Computed values

ωB97X-D3(BJ) gives an intermediate of the gas-phase reaction Ru(C2H5)Cp(CO)2 + C6H5OH → Ru(OC6H5)Cp(CO)2 + C2H6 (singlet, in which the incoming O or N is bound to a CO's carbon; second reactant: a molecular model of a phenolic hydroxyl; surface modeled: an oxidised carbon mask, or a resist) a r_H–C (bond formed during the reaction) of 1.13 Å and a Mayer bond order of the new H–C bond made by the reaction of 0.80.
ωB97X-D3(BJ) predicts that the gas-phase protonolysis TS for AlH(CH3)2 + H2 → AlH2(CH3) + CH4 (singlet-state reaction) has a H-C distance (forming bond) of 1.48 Å and a BO_Mayer(H–C) of the forming bond of 0.30.
ωB97X-D3(BJ) gives the transition state of the gas-phase protolysis TaCp(CO)4 + HCl → TaCl(CO)4 + CpH (singlet-state reaction) a H-C distance (forming bond) of 1.22 Å and a BO_Mayer(H–C) of the forming bond of 0.63.
ωB97X-D3(BJ) gives the gas-phase protonolysis TS for SiI3CH3 + HI → SiI4 + CH4 (singlet-state reaction) a H-C distance (forming bond) of 1.25 Å and a BO_Mayer(H–C) of the forming bond of 0.47.
ωB97X-D3(BJ) predicts that the product complex of the gas-phase protolysis MnCp2 + HBr → MnCpBr + CpH (sextet) has a r_H–C (bond formed during the reaction) of 1.11 Å and a Mayer bond order of the new H–C bond made by the reaction of 0.91.
ωB97X-D3(BJ) predicts that the transition state of the gas-phase protolysis Ru(CH2CHCH2)2(cod) + CH3OH → Ru(CH2CHCH2)(CH3O)(cod) + CH3CHCH2 (singlet path; cod: 1,5-cyclooctadiene) has a H-C distance (forming bond) of 1.31 Å and a BO_Mayer(H–C) of the forming bond of 0.63.
ωB97X-D3(BJ) gives the encounter complex in the gas-phase protolytic reaction of SiCl(CH3)(OH)2 with H2O yielding SiCl(OH)3 and CH4 (multiplicity = 1) a r_H–C (bond formed during the reaction) of 4.60 Å and a Mayer bond order of the new H–C bond made by the reaction of 0.00.
ωB97X-D3(BJ) predicts that the transition state of the gas-phase protolysis Rh(MeCp)(chd) + N2H4 → Rh(NH2NH)(chd) + MeCpH (singlet path; MeCpH: 1-methylcyclopentadiene, chd: 1,3-cyclohexadiene) has a H-C distance (forming bond) of 1.21 Å and a BO_Mayer(H–C) of the forming bond of 0.69.